We ran HSE12 on Sr2CrNbO6 in #12 (at 6 GPa) (remark: not the ground state; without LO-TO splitting) and found that its ω_max(Γ) is 905 cm^-1.